First-principles data

## 180° DW on (010) in o-Hf0.5Zr0.5O2 (Pca21), with the tetragonal pattern kept and the polar layers in register, cations ordered in planes that alternate along c
r²SCAN+rVV10 results
remark: not checked against measurements
calculated E_gap (of a single domain, on the supercell's k-mesh): 4.51 eV
calculated E_gap (with the walls, on the supercell's k-mesh): 4.44 eV
VBM shift relative to a single domain: 0.09 eV
CBM relative to the single-domain CBM: 0.01 eV

## Sr2TiO4:La,Na (RP structure, 2 La_Sr and 2 Na_Sr per 4 f.u.), lowest arrangement found, stress-free, space group Cmm2
r²SCAN+rVV10 results
remark: not checked against measurements
fractional contribution of oxygen to the valence band edge: 0.93
proportion of the conduction band edge derived from titanium states: 0.95

## Si-terminated C54 TiSi2(111) slab with Ru substituted at one Si site 0.6 Å below the surface, indexed with a < b < c, Ru off-site after relaxation
r²SCAN+rVV10 on rescaled rev-vdW-DF2 geometries results
remark: the same calculation in rev-vdW-DF2 missed its lab check on pure metals; the clean surface is partly reconstructed; metastable, as a structure with a displaced host atom lies lower
energy to replace one silicon atom with ruthenium using the elemental solids as reservoirs: 0.98 eV
E_seg (vs. equivalent site 4.4 Å deep, negative when this site is preferred): -0.06 eV

## cubic Y2O3 [Ia-3], F on O's site next to a vacancy of Y, charge -2, on the Y site with 6 O at 2.28 Å, atom: Y with 5 O at 2.12 to 2.36 Å and 1 F at 2.40 Å, 2.4 Å from the defect
r²SCAN ΔSCF results
remark: such values missed their lab check, which had only other elements
Y 3d BE shift referenced to the same crystallographic site in the pristine host: -0.44 eV
Y 3d BE shift referenced to the mean over Y sites in the pristine host: -0.47 eV
initial-state term of ΔE_B(Y 3d) (defective minus perfect crystal, same site): -0.47 eV
ΔE_B(Y 3d) due to final-state effects (vs. the same site in the pristine host): 0.03 eV

## Zn at the (10-12)[1-210] symmetric tilt grain boundary of hcp Ru, solute coverage of one atom per 0.69 nm²
PBEsol results
remark: only its sign in r2SCAN was checked against measurements
Rice-Wang strengthening energy per solute atom (positive = strengthening, negative = embrittling), solute left at its as-cleaved site: -0.57 eV

## gas-phase reaction BiMe2F → BiMe2 + F
r²SCAN-D4//PBE0-D3(BJ) results
remark: not checked against measurements
bond-breaking enthalpy at 298 K: 423.2 kJ mol⁻¹

## short-circuited Mo(110)/Hf0.5Zr0.5O2(001)/Mo(110) capacitor with a polar Pca2_1 film, 8 cation planes thick, ordered alloy, bcc Mo strained to fit the film, abrupt single-domain model, polarization counted from cubic fluorite, with 1/2 O removed and 1/2 N added for each outermost cation at its top interface, polarized away from the top interface, at the interface that the polarization points away from
r²SCAN+rVV10 results
remark: not checked against measurements
number of contacts from film Zr to electrode Mo, normalized by interface area: 15.1 per nm²
shortest contact distance between film Zr and electrode Mo atoms: 2.88 angstrom
average contact length d_avg from zirconium in the film to molybdenum in the electrode: 3.51 angstrom
number of contacts from film Hf to electrode Mo, normalized by interface area: 11.4 per nm²
shortest contact distance between film Hf and electrode Mo atoms: 2.98 angstrom
average contact length d_avg from hafnium in the film to molybdenum in the electrode: 3.31 angstrom

## Hf0.5Zr0.5O2, tetragonal, S.G. P42/nmc, 25% of cation sites occupied by Ce, no applied stress, one SQS realization with cell contents Hf12Zr12Ce8O64
r²SCAN+rVV10 results
remark: this method missed its lab check
ΔE relative to the polar Pca2_1 phase: 0.9 meV per formula unit